Simulation summary

free-standing ZrO$_2$ slab (parent phase: monoclinic P21/c, orientation: (001), cation layers: 6), (2×1) slab cell, clean, 2 Nd-for-Zr substitution and 1 V_O per 54 Å² surface unit cell, dopants in the surface cation plane by one-shot HSE06 on r²SCAN+rVV10 orbitals and geometries (remark: the same calculation in r2SCAN+rVV10 missed its lab check; includes a lasting rearrangement of the host; the doped film is only metastable with the dopants in the middle; includes a rearrangement of a face with the dopants in the middle) => Nd segregation energy relative to the central layer of the film, negative for favorable segregation -0.697 eV per Nd